Calculated properties

At the rSCAN level, ordered PbHf0.5Ti0.5O3 (space group Fm-3m) shows a reciprocal of the direction-averaged inverse hole effective mass of 0.479 m_0.
According to r2SCAN meta-GGA, SrGa2PtO6 (space group R-3) has a reciprocal of the direction-averaged inverse hole effective mass of 2.310 m_0 and a median optical transition energy E_med of 7.567 eV.
According to GGA-PBEsol, InSiO3 (space group P-31m) has a reciprocal of the direction-averaged inverse hole effective mass of 0.973 m_0, a Voigt–Reuss–Hill shear modulus of 54.64 GPa, a Young's modulus E in the Hill approximation of 143.0 GPa, a c11 of 237.6 GPa and a c12 of 96.16 GPa.
According to GGA-PBEsol, β-Mg2P2O7 has a reciprocal of the direction-averaged inverse hole effective mass of 2.180 m_0 and a median optical transition energy E_med of 12.39 eV.